Calculated properties

At the r2SCAN level, ZnNiAs in #129 shows an incompressibility of 117 GPa.
At the r2SCAN+rVV10 level, Li₁₈As₆O₂₅ in #1 shows an incompressibility of 71 GPa.
At the r2SCAN level, GaSbO₄ in #109 shows an incompressibility of 214 GPa.
At the r2SCAN+rVV10 level, Al₂LiCsTe₂Se₂ in #12 shows an incompressibility of 16 GPa.
At the LDA level, Hf₇MgC₄N₄ in #160 shows an incompressibility of 259 GPa.
At the r2SCAN level, YNdN₂ in #33 shows an incompressibility of 121 GPa.
At the r2SCAN level, Tm₂LiPS₂ in #164 shows an incompressibility of 63 GPa.
At the r2SCAN+U+rVV10 level, V₂OF₈ in #2 shows an incompressibility of 21 GPa.
At the r2SCAN+D4 level, CuLaI₄ in #125 shows an incompressibility of 18 GPa.
At the r2SCAN level, CdTl₂O₂ in #164 shows an incompressibility of 33 GPa.
According to PBEsol, TiGe₂O₆ in #15 has an incompressibility of 88 GPa.
According to r2SCAN, V5W4S in Cmcm has an incompressibility of 241 GPa.